Calculated properties

With rev-vdW-DF2, we obtain for TaWS3Se (space group C2/m) (remark: doubtful) a DOS near E_F (about ±0.4 eV) of 0.438 states/eV per atom.
With LDA, we obtain for a neutral vacant Ga site (next to 1 As and 3 Bi) in Ga2AsBi (space group R3m) (28-atom cell) a DOS near E_F (about ±0.4 eV) of 0.222 states/eV per atom.
Calculations on a substitutional O impurity at the N site in Zr3CN2 (space group I4/mmm) (10% O) with r2SCAN yield a DOS near E_F (about ±0.4 eV) of 0.243 states/eV per atom.
With LDA, we obtain for a substitutional Ti impurity at the Hf site (site 1 of 3) in Hf3TaNb2N6 (space group P3m1) (1 in 12) a DOS near E_F (about ±0.4 eV) of 0.302 states/eV per atom.
Calculations on NbSTe (space group R3m) with optB88-vdW (remark: doubtful) yield a DOS near E_F (about ±0.4 eV) of 0.760 states/eV per atom.
Calculations on CdZn (space group Pm-3m) with PBEsol yield a DOS near E_F (about ±0.4 eV) of 0.343 states/eV per atom.
With r2SCAN, we obtain for a substitutional Cu impurity at the Ni site (site 1 of 2) in CoNi4Si10 (space group Immm) (25% Cu) a DOS near E_F (about ±0.4 eV) of 0.249 states/eV per atom.
With PBE, we obtain for Se (space group Pm-3m) a DOS near E_F (about ±0.4 eV) of 0.511 states/eV per atom.
Calculations on C15 ScIr2 (space group Fd-3m) with PBE yield a DOS near E_F (about ±0.4 eV) of 0.794 states/eV per atom.
Calculations on Hf5ZrAl2N2 (space group Cm) with PBEsol yield a DOS near E_F (about ±0.4 eV) of 0.512 states/eV per atom.
Calculations on Hf3ZrC4 (space group Pm-3m) with PBEsol yield a DOS near E_F (about ±0.4 eV) of 0.152 states/eV per atom and an energy relative to the composition-weighted average of ZrC and HfC in their Fm-3m forms of 3.345 meV/atom.
With PBEsol, we obtain for a neutral vacant Si site (next to 1 Ge, 1 Mo, 4 Si and 4 W) in W2MoGeSi5 (space group Cm) (27-atom cell) a DOS near E_F (about ±0.4 eV) of 0.363 states/eV per atom.
With r2SCAN, we obtain for MoWN2 (space group P-6m2) a DOS near E_F (about ±0.4 eV) of 0.547 states/eV per atom.
With LDA, we obtain for a substitutional B impurity at the C site (site 2 of 6) in NbSi2C3 (space group P3m1) (5.56% B) a DOS near E_F (about ±0.4 eV) of 0.287 states/eV per atom.
With LDA, we obtain for a neutral In vacancy (next to 5 Au and 8 In) in AuIn2 (space group P4/nmm) (24-atom cell) (remark: doubtful) a DOS near E_F (about ±0.4 eV) of 0.387 states/eV per atom.
With PBEsol, we obtain for Ru5Ir (space group P-6m2) a DOS near E_F (about ±0.4 eV) of 0.817 states/eV per atom.
Calculations on a substitutional Al impurity at the Ge site in MnNiGe (space group P63/mmc) (under -2% of biaxial strain in the (0001) plane (on the ordered crystal's own axes), 25% Al) with LDA yield a DOS near E_F (about ±0.4 eV) of 0.752 states/eV per atom, a spin polarization P close to the Fermi level of -22.37 %, a net spin magnetisation per cell of 10.49 μB and a max. atomic spin moment m_s of 2.642 μB.
Calculations on a neutral vacant Si site (site 2 of 5) in SiSn (space group Cm) (30-atom cell) with PBEsol yield a DOS near E_F (about ±0.4 eV) of 0.228 states/eV per atom.
With SCAN, we obtain for neutral O at an interstitial site in HfTi2C3 (space group P-3m1) (24-atom cell) a DOS near E_F (about ±0.4 eV) of 0.150 states/eV per atom.
With LDA, we obtain for a neutral Ti-on-Si antisite (site 2 of 3) in Ti4Si3Ge (space group P2/m) (32-atom cell) a DOS near E_F (about ±0.4 eV) of 0.686 states/eV per atom.
With r2SCAN, we obtain for VW2N3 (space group Amm2) a DOS near E_F (about ±0.4 eV) of 0.481 states/eV per atom.
With PBEsol, we obtain for Al8BC5 (space group R-3m) (remark: doubtful) a DOS near E_F (about ±0.4 eV) of 0.169 states/eV per atom.
With PBE, we obtain for a substitutional Ag dopant in fcc Al (1 in 27) a DOS near E_F (about ±0.4 eV) of 0.372 states/eV per atom.
Calculations on neutral antisite Mo on the Al sublattice (next to 8 Al, 1 Mo and 3 Ti) in TiMoAl6 (space group C2/m) (24-atom cell) with TPSS yield a DOS near E_F (about ±0.4 eV) of 0.447 states/eV per atom.